compound & case & theory & remark & result \\
\hline
α-quartz SiO$_{2}$(0001) with 9.7 × 10¹⁴ F atoms/cm² & etch step (*O)SiF3 + HF(g) + NH3(g) → *OH + NH3(g) + SiF4(g) (HF breaking the last Si-O back bond, with NH3 as the proton's relay; once the site has reacted with 1 HF), in-plane cell area of 1.44 nm² & HSE06-D3(BJ)//r2SCAN+rVV10 with a ωB97M-V cluster correction & r2SCAN+rVV10 missed its lab check on barriers; a barrierless path may exist & activation barrier (from an intermediate) 0.78 eV; transition-state energy (relative to the separated reactants) -0.21 eV; reverse barrier (from the adsorbed products) 0.93 eV; overall barrier (largest rise from any state to a later one, desorption included) 1.07 eV \\
hydrogen-terminated silicon (111) with one Si-H bond per top-layer atom & etch step (*Si)3SiH + Br(g) → (*Si)3Si• + HBr(g) (Br• taking H), in-plane cell area of 1.15 nm² & HSE06-D3(BJ)//r2SCAN+rVV10 with a ωB97M-V cluster correction & r2SCAN+rVV10 missed its lab check on barriers; a barrierless path may exist; semilocal DFT tends to lower or remove radicals' barriers; the saddle may be that of another motion & activation barrier (from the start of the path) 0.00 eV \\